Crystal; Space group; System; Functional; Remark; Result
CaCoCuGe2; I-4m2; neutral Ge-on-Cu antisite defect (Ge_Cu), 25-atom cell; r²SCAN; -; "density of states within about 0.4 eV of the Fermi level 0.435 states/eV per atom; spin polarisation near the Fermi level -24.76 %; largest spin moment on one atom 1.373 μB"
GaB2As3; Cm; -; PBEsol; doubtful: it relaxed to a cell whose proportions differ from the given one's by over 8%; volume 16.2 Å³/atom
WMnNi2 (100); I4/mmm; 5.3 Å film; PET-OMat-S (machine-learned potential); -; surface energy 2.64 J/m2
RhAgP2O8; P-1; neutral Ag-on-P antisite defect (Ag_P), 36-atom cell, from the pure elements; r²SCAN; -; formation energy 10.38 eV
MnPt2Se6; C2/m; isolated sheet, 1 layer; rVV10; -; largest spin moment on one atom 3.038 μB
Ga3Al2N2SbP2; Cm; -; LDA; doubtful: it includes the strain energy of another functional's geometry; energy of mixing from Ga3Al2N2P3 and Ga3Al2N2Sb3 in the Cm structure 16.35 meV/atom
SnGeS2Se2; P21/m; isolated sheet, 2 layers; EV93; -; electron affinity 4.78 eV
Y4ScS4; I4/m; (101) surface, 9.1 Å film; r²SCAN; -; surface energy 1.16 J/m2
CaAg3Ga3 (010); P21/m; 8.7 Å film; r²SCAN; -; work function 3.86 eV
Ga4NAs3; Amm2; neutral Li interstitial defect (Li_i), 32-atom cell; SG4; -; density of states within about 0.4 eV of the Fermi level 0.129 states/eV per atom
ZnCd3Sn4As6Sb2; P1; -; PET-MAD-S 1.6+D3(BJ) (machine-learned potential); -; bulk modulus 53 GPa
CaVGe3; P63/mmc; -; HISS; -; density of states within about 0.2 eV of the Fermi level 0.374 states/eV per atom